Within r2SCAN, Cu2InZr2 (space group P4_2/mnm, #136) (remark: the magnetic order is undecided) is found to have a net moment of 0.16 μB per atom. Within r²SCAN+rVV10, CuHfS3Tl (space group Cmcm, #63) is found to have a net moment of 0.00 μB per atom. Within r²SCAN+rVV10, Hf2PbC (space group P63/mmc) is found to have a net moment of 0.00 μB per atom. AlAuS4Zn2 (space group I-42m, #121) was studied in r2SCAN, where its net moment equals 0.00 μB per atom. CdHg (space group R-3m, #166) was studied in r2SCAN, where its net moment equals 0.00 μB per atom. zirconium monosulfide (space group P4/nmm, #129) was studied in r2SCAN, where its net moment equals 0.00 μB per atom. Within HSE06+D3, Cl2Mg2Te (space group R-3m, #166) is found to have a net moment of 0.00 μB per atom. Within r2SCAN, HfMoNi6 (space group Pmm2) is found to have a net moment of 0.00 μB per atom. Within revTPSS, Co6Fe (space group R-3, #148) is found to have a net moment of 1.81 μB per atom. Within rev-vdW-DF2, AlCY (space group Cmcm, #63) is found to have a net moment of 0.00 μB per atom. Within r2SCAN, Ge3LaNi5 (space group Cmcm, #63) is found to have a net moment of 0.00 μB per atom. AlCa3N3 (space group P6_3/m, #176) was studied in r2SCAN, where its net moment equals 0.00 μB per atom. AgNi2Zr2 (space group P4/mbm, #127) was studied in r2SCAN, where its net moment equals 0.00 μB per atom. HfPtZn (space group Pnma) was studied in PBEsol, where its net moment equals 0.00 μB per atom. V2GaN (space group P63/mmc) was studied in r²SCAN+rVV10, where its net moment equals 0.00 μB per atom. Within r2SCAN, thulium dititanate (space group Fd-3m, #227) (remark: 4f moments left out) is found to have a net moment of 0.00 μB per atom. DyP (space group Fm-3m) was studied in PBEsol (remark: 4f moments left out), where its net moment equals 0.00 μB per atom. CrGa31Sb24As8 (space group Cm) was studied in r²SCAN+rVV10 (remark: the magnetic order is undecided), where its net moment equals 0.00 μB per atom. AuOTi3 (space group Pm-3m, #221) was studied in r2SCAN, where its net moment equals 0.38 μB per atom. Within r²SCAN+rVV10, CsK2 (space group Fd-3m, #227) is found to have a net moment of 0.00 μB per atom. GaN2Zr4 (space group Cmcm, #63) was studied in r2SCAN, where its net moment equals 0.00 μB per atom. B2Pt13 (space group P-1, #2) was studied in r2SCAN, where its net moment equals 0.00 μB per atom. Within r2SCAN, Mn3Ni (space group P-4m2, #115) (remark: the magnetic order is undecided) is found to have a net moment of 0.00 μB per atom. Al2Ca3Ge3 (space group Pnma, #62) was studied in r2SCAN, where its net moment equals 0.00 μB per atom.